First-principles data

PaNCl (Pmmn) | r2SCAN+rVV10 | electron mass (along b) 2.4 m_e | electron mass (along a) 2.6 m_e | electron mass (along c) 5.1 m_e